Simulation summary

Te₄As₃PS₂ in Cm, No. 8; r²SCAN+D3(BJ); calculated E_g: 0.48 eV
TaW₂Pt in Fm-3m, No. 225; LDA; calculated E_g: 0.00 eV
CdAl4Sb4Se in R3m, +2.4% uniaxial strain along [11-20]; LDA; calculated E_g: 0.66 eV
C4H4GaI3N2 in P-1, at 6 GPa; HSE06+D3(BJ); calculated E_g: 2.88 eV